Simulation summary

HSE06 hybrid DFT gives the (11-20) surface of ordered Si₀.₅Ge₀.₂₅Sn₀.₂₅ in R3m (4.1 Å film, hydrogen-capped) a theoretical smallest direct gap of 2.777 eV. DFT (PBEsol) gives the (100) surface of Pb₂Be₂MgS₅ in C2/m (19.3 Å film) a theoretical smallest direct gap of 0.901 eV. PBE0@PBE gives the (100) surface of InGaSTe in Pmn2₁ (8.2 Å film) a theoretical smallest direct gap of 1.767 eV. In experiments on bulk InSb (F-43m), the band gap is 0.17 eV (298 K, direct). r2SCAN meta-GGA predicts that the (10-10) surface of wurtzite InSb in P6₃mc (8.0 Å film) has a theoretical smallest direct gap of 1.022 eV. DFT (PBEsol) predicts that ScInAlN₃ in P3m1 has a theoretical smallest direct gap of 2.181 eV. PBE+D3 predicts that the (110) surface of Rb4HCl3 in P4/mmm (16.2 Å film) has a theoretical smallest direct gap of 3.195 eV. HSE03 gives the (11-20) surface of CdZnO2 in P3m1 (6.9 Å film) a theoretical smallest direct gap of 1.994 eV. DFT (PBE) predicts that a (110) slab of HgTe (about 14 Å thick) has a theoretical smallest direct gap of 0.251 eV.